Computed values

Within r2SCAN+rVV10, C₁₆H₂₀CuMo₆N₆O₂₂ (P1̄, no. 2) is found to have a 44 component of the elastic stiffness tensor in Voigt notation of 23.6 GPa, a 55 component of the elastic stiffness tensor in Voigt notation of 12.6 GPa, a 66 component of the elastic stiffness tensor in Voigt notation of 17.5 GPa, a 14 component of the elastic stiffness tensor in Voigt notation of -3.5 GPa, a 15 component of the elastic stiffness tensor in Voigt notation of 2.7 GPa and a 16 component of the elastic stiffness tensor in Voigt notation of -7.7 GPa.
LaGaO₂S (P4mm, no. 99) was studied in DFT-r2SCAN, where its 11 component of the elastic stiffness tensor in Voigt notation equals 180 GPa, its 12 component of the elastic stiffness tensor in Voigt notation equals 103 GPa, its 13 component of the elastic stiffness tensor in Voigt notation equals 62.5 GPa, its 33 component of the elastic stiffness tensor in Voigt notation equals 139 GPa, its 44 component of the elastic stiffness tensor in Voigt notation equals 39.9 GPa and its 66 component of the elastic stiffness tensor in Voigt notation equals 92.7 GPa.
Ag₂FeSiS₄ (Pc, no. 7) was studied in DFT-r2SCAN, where its 46 component of the elastic stiffness tensor in Voigt notation equals -1.1 GPa.
Within DFT-r2SCAN, TaNi5 (Cmmm) is found to have a 11 component of the elastic stiffness tensor in Voigt notation of 321 GPa, a 12 component of the elastic stiffness tensor in Voigt notation of 196 GPa, a 13 component of the elastic stiffness tensor in Voigt notation of 190 GPa, a 22 component of the elastic stiffness tensor in Voigt notation of 314 GPa, a 23 component of the elastic stiffness tensor in Voigt notation of 186 GPa and a 33 component of the elastic stiffness tensor in Voigt notation of 326 GPa.